{"compound": "diamond cubic Si", "space_group": "Fd-3m", "system": "Sb on Si's site next to Sn on Si's site, charge +1", "method": "DFT-r2SCAN", "remark": "such values missed their lab check; one k-point can split like atoms by about 0.3 eV; the frozen core may make Si's shifts 10 to 20% too large", "initial-state Si 2p binding-energy shift from the perfect crystal (mean over 3 atoms 3.2 Å from the defect's centre, the lower in value of 2 sorts there) [eV]": 0.23, "initial-state Si 2p binding-energy shift from the perfect crystal (mean over 3 atoms 3.2 Å from the defect's centre, the higher in value of 2 sorts there) [eV]": 0.62, "initial-state Si 2p binding-energy shift from the perfect crystal (mean over 5 atoms 4.1 Å from the defect's centre) [eV]": 0.33, "initial-state Si 2p binding-energy shift from the perfect crystal (mean over 3 atoms 4.9 Å from the defect's centre) [eV]": 0.22, "initial-state Si 2p binding-energy shift from the perfect crystal (mean over 3 atoms 5.0 Å from the defect's centre) [eV]": 0.29}